1. α-Al2O3 in R-3c, C on Al's site next to Mg on Al's site, charge +2, spin 1, about C1 symmetry, nucleus: O with 4 Al at 1.88 to 2.05 Å, 4.47 Å from the atom with the most spin: PBEsol on HSE06 geometries ¹⁷O A_iso -9.29 MHz, anisotropic ¹⁷O hyperfine coupling constant b (A∥ = a + 2b) -17.1 MHz, quadrupolar coupling constant χ of oxygen-17 -1.67 MHz, N↑ − N↓ in the atom's Voronoi cell 0.212 electrons
2. monoclinic HfO2 in P21/c, C substituting for O complexed with Ta substituting for Hf, charge +2, spin 1/2, on the O site with 3 Hf at a mean 2.08 Å, about C1 symmetry, nucleus: O with 1 C at 1.44 Å, 1 Ta at 2.19 Å and 2 Hf at 2.22 to 2.23 Å, 1.44 Å from the atom with the most spin: DD-PBE0 on HSE06 geometries ¹⁷O A_iso -9.66 MHz, anisotropic ¹⁷O hyperfine coupling constant b (A∥ = a + 2b) -12.0 MHz, quadrupolar coupling constant χ of oxygen-17 -6.84 MHz, N↑ − N↓ in the atom's Voronoi cell 0.072 electrons
3. HfZrO4 in Pc, W on Hf's site next to a vacancy of O, polar orthorhombic phase, Hf and Zr in alternate (001) planes, charge -1, spin 1/2, on the O site with 1 Hf and 2 Zr at a mean 2.11 Å, about C1 symmetry, nucleus: O with 1 Hf at 2.06 Å, 1 W at 2.06 Å and 1 Zr at 2.26 Å, 2.06 Å from the atom with the most spin: r2SCAN on HSE06 geometries (remark: this charge is never the stable one; the ground state is unsure; in a test radical the isotropic part was over 25% off the all-electron value) ¹⁷O A_iso -9.70 MHz, anisotropic ¹⁷O hyperfine coupling constant b (A∥ = a + 2b) -6.59 MHz
4. monoclinic ZrO2 in P21/c, Ir substituting for Zr, charge +3, spin 2, about C1 symmetry, nucleus: O with 1 Ir at 1.94 Å and 3 Zr at 2.31 to 2.76 Å, 1.94 Å from the atom with the most spin: DD-PBE0 on HSE06 geometries ¹⁷O A_iso -7.32 MHz, anisotropic ¹⁷O hyperfine coupling constant b (A∥ = a + 2b) -6.24 MHz, quadrupolar coupling constant χ of oxygen-17 -3.86 MHz, N↑ − N↓ in the atom's Voronoi cell 0.294 electrons